First-principles data

1. Zr2Y3Sb3 (space group P63/mcm): r²SCAN+rVV10 unscreened Drude plasma frequency ħω_p 3.04 eV, minimum unscreened plasma energy over polarizations 2.68 eV, position of the lowest plasmon resonance 15.92 eV, solar energy absorption of an opaque layer 51 %, luminous transmittance of a 10 nm thick film 35 %, hyperbolic bandwidth 0.00 eV
2. TiAl3 (space group I4/mmm): DFT-r2SCAN unscreened Drude plasma frequency ħω_p 3.35 eV, minimum unscreened plasma energy over polarizations 2.30 eV, position of the lowest plasmon resonance 16.66 eV, solar energy absorption of an opaque layer 45 %, luminous transmittance of a 10 nm thick film 16 %, hyperbolic bandwidth 0.00 eV